At the r²SCAN+SOC level, Mo$_{3}$CrN$_{4}$ (P-6m2) (-1.6% (0001) biaxial strain) shows a N(E) within ~0.2 eV of E$_{F}$ of 0.475 states/eV per atom, a strain energy E$_{s}$ of 11.41 meV atom⁻¹ and an average in-plane normal stress (+ tensile, − compressive) of -12.50 GPa.
According to r²SCAN, SnPtSe$_{4}$ (P-3m1) (-1.5% (0001) biaxial strain) has a N(E) within ~0.2 eV of E$_{F}$ of 0.080 states/eV per atom.
According to optB86b-vdW, ordered Ga$_{0.5}$In$_{0.5}$As$_{0.5}$Sb$_{0.5}$ (R3m) has a N(E) within ~0.2 eV of E$_{F}$ of 0.120 states/eV per atom.
According to GGA-PBEsol, WMoP3Bi (Cm) has a N(E) within ~0.2 eV of E$_{F}$ of 0.201 states/eV per atom.